{"compound": "RbSrNb2O6", "space_group": "P4/mmm", "method": "r²SCAN+rVV10", "width of the transparency window above the lowest plasmon [eV]": 2.30, "photon-energy span of the hyperbolic band [eV]": 0.00, "chroma C*": 24, "CIE L*": 20, "a* value": -1, "b*": -24}
{"compound": "AgMg3Se4", "space_group": "No. 221", "method": "r²SCAN+rVV10", "width of the transparency window above the lowest plasmon [eV]": 0.00, "photon-energy span of the hyperbolic band [eV]": 0.00, "chroma C*": 15, "CIE L*": 37, "a* value": 13, "b*": -9}
{"compound": "Sc3TeSe3", "space_group": "I4132", "method": "r²SCAN", "width of the transparency window above the lowest plasmon [eV]": 0.00, "photon-energy span of the hyperbolic band [eV]": 0.00, "chroma C*": 11, "CIE L*": 63, "a* value": -11, "b*": -2}
{"compound": "Ti4O3N", "space_group": "No. 221", "method": "r²SCAN", "width of the transparency window above the lowest plasmon [eV]": 0.72, "photon-energy span of the hyperbolic band [eV]": 0.00, "chroma C*": 4, "CIE L*": 93, "a* value": -2, "b*": 3}
{"compound": "Li2Sr3Nb4O13", "space_group": "No. 139", "method": "r²SCAN+rVV10", "width of the transparency window above the lowest plasmon [eV]": 2.33, "photon-energy span of the hyperbolic band [eV]": 0.38, "chroma C*": 21, "CIE L*": 23, "a* value": -2, "b*": -21}
{"compound": "Sr3Os2O9", "space_group": "No. 166", "method": "r²SCAN", "width of the transparency window above the lowest plasmon [eV]": 0.00, "photon-energy span of the hyperbolic band [eV]": 0.00, "chroma C*": 20, "CIE L*": 42, "a* value": -11, "b*": -16}
{"compound": "Sc5GeTe5", "space_group": "No. 12", "method": "r²SCAN", "width of the transparency window above the lowest plasmon [eV]": 0.08, "photon-energy span of the hyperbolic band [eV]": 0.00, "chroma C*": 1, "CIE L*": 69, "a* value": -1, "b*": -1}
{"compound": "BaZr4S8", "space_group": "No. 166", "method": "r²SCAN", "width of the transparency window above the lowest plasmon [eV]": 0.93, "photon-energy span of the hyperbolic band [eV]": 0.95, "chroma C*": 15, "CIE L*": 55, "a* value": -4, "b*": -14}
{"compound": "K2NiF4-type Ba2RuO4", "space_group": "I4/mmm", "method": "r²SCAN", "width of the transparency window above the lowest plasmon [eV]": 0.00, "chroma C*": 16, "CIE L*": 45, "a* value": -7, "b*": -14, "minimum plasma energy over polarizations [eV]": 0.30}
{"compound": "CuMg4O5", "space_group": "I4/mmm", "method": "r²SCAN", "width of the transparency window above the lowest plasmon [eV]": 4.31, "photon-energy span of the hyperbolic band [eV]": 1.30, "chroma C*": 8, "CIE L*": 27, "a* value": 0.00, "b*": -8}
{"compound": "NbMoSe4", "space_group": "No. 187", "method": "r²SCAN", "width of the transparency window above the lowest plasmon [eV]": 0.17, "photon-energy span of the hyperbolic band [eV]": 0.23, "chroma C*": 5, "CIE L*": 70, "a* value": -4, "b*": -2}
{"compound": "Ta3VO8", "space_group": "No. 8", "method": "r²SCAN", "width of the transparency window above the lowest plasmon [eV]": 0.00, "photon-energy span of the hyperbolic band [eV]": 0.59, "chroma C*": 18, "CIE L*": 52, "a* value": 7, "b*": 17}